First-principles data

SnF$_4$ surface with (001) orientation, reaction Sn* + 4 F* + 3 HCl(g) → Sn vacancy + SnFCl3(g) + 3 HF(g) at a top Sn atom (originally bonded to 6 F), surface unit cell of 1.65 nm² / HSE06-D3(BJ)//r2SCAN+rVV10 (remark: r2SCAN+rVV10 missed its lab check on which materials etch) / energy change of the overall reaction per etched atom 2.64 eV
gaseous IrFCl⁻, anion of: chlorofluoroiridium / ωB97M-V//ωB97X-D3(BJ) / lowest-energy spin multiplicity 3
gas-phase dissociation AcOtBu⁺ → OtBu + CH3CO⁺, parent molecule: tert-butyl acetate / ωB97M-V//ωB97X-D3(BJ) (remark: not checked against measurements) / reaction energy for dissociation at 0 K 1.59 eV
TaF$_5$ adsorbed on the amorphous Al$_2$O$_3$ surface carrying 7.2 OH per square nanometre, associative (non-dissociative) adsorption at 0.90 nm⁻² / RPBE-D3//r2SCAN+rVV10 (remark: not checked against measurements; one small patch, and a learned potential made the glass; counts from the monomer, though the vapour can be largely dimers; the surface is metastable, as it has a lower form; a bond of the surface opens) / binding energy to the surface (negative if bound) -1.60 eV